Calculated properties

At the r²SCAN+rVV10 with HSE06 band edges level, a film of kesterite-type Cu2ZnGeTe4(100) on post-perovskite CaPtO3(011) shows a valence band step from CaPtO3 to Cu2ZnGeTe4 of 1.80 eV and a conduction band step from CaPtO3 to Cu2ZnGeTe4 of -0.91 eV.
At the r²SCAN+rVV10 with HSE06 band edges level, Fd-3m YRh2(111) on P-3m1 SrMg2N2(0001) (remark: this method failed a lab check: a barrier's change between two metals on one substrate) shows an n-type SBH of 1.40 eV and a p-type SBH of 1.55 eV.
At the r²SCAN+rVV10 level, monoclinic As2Te3(100) with a monoclinic Ni3Sn4(100) overlayer shows a shortest interatomic distance across the interface of 2.27 Å and an interface dipole (ID) of -0.18 eV.
According to r²SCAN+rVV10 with HSE06 band edges, a film of α-CaF2(110) on cubic antiperovskite Sr3BiN(110) has a valence band step from Sr3BiN to CaF2 of -7.15 eV and a conduction band step from Sr3BiN to CaF2 of 1.62 eV.
At the r²SCAN+rVV10 level, orthorhombic LaAsTe(001) with a hexagonal NiSb(10-11) overlayer (remark: this method failed a lab check: work of separation) shows an ideal work of separation of 1.39 J m-2.
According to r²SCAN+rVV10 with HSE06 band edges, TiSi2(021) (Cmcm) on a bixbyite Ho2O3(110) substrate (remark: this method failed a lab check: a barrier's change between two metals on one substrate; 4f levels left out) has an n-type SBH of 1.35 eV and a p-type SBH of 4.18 eV.
According to r²SCAN with HSE06 band edges, Zr5Si3/Si(001), with segregated Ti (remark: this method failed its lab check) has an n-type SBH of 0.28 eV and a p-type SBH of 0.84 eV.
At the DFT (r2SCAN) level, an a-Ge0.9Ta0.1O1.76N0.2/GaN gate stack (remark: a learned potential made the glass) shows a gate dielectric density of 4.016 g/cm^3.